Calculated properties

When LaRhBi (space group P-62m) is calculated with r²SCAN, the optical reflectivity R at 450 nm is 49 %, the optical reflectivity R at 550 nm is 48 %, the optical reflectivity R at 633 nm is 49 % and the optical reflectivity R at 650 nm is 48 %.
When YRhGa (space group Pnma) is calculated with r²SCAN, the mean Bader charge on yttrium atoms is 1.66 e, the mean Bader charge on rhodium atoms is -1.41 e and the mean Bader charge on gallium atoms is -0.25 e.
When Sc6C2S (space group P-31m) is calculated with r²SCAN, the Sc 3d partial density of states at the Fermi level per eV per Sc atom is 0.92, the C 2p partial density of states at the Fermi level per eV per C atom is 0.098 and the S 3p partial density of states at the Fermi level per eV per S atom is 0.015.
We ran r²SCAN on LaY2Au (space group Pnma) and found that its mean Bader charge on lanthanum atoms is 0.84 e, its mean Bader charge on yttrium atoms is 0.88 e and its mean Bader charge on gold atoms is -2.60 e.